the reaction WBr5* → WBr4* + Br* on Si-terminated tetragonal WSi2(112) precovered with 5.6 I per nm² (1.24 nm² cell) was studied in r2SCAN+rVV10//rev-vdW-DF2 (remark: the same calculation in rev-vdW-DF2 missed its lab check on clean surfaces' barriers; the surface itself rearranges; the layer has a lower arrangement that the search missed; the layer rearranges into a higher form than its reference, and a lower one may exist; may include a further rebuilding of the surface), where its activation barrier from the adsorbed reactant equals 0.23 eV.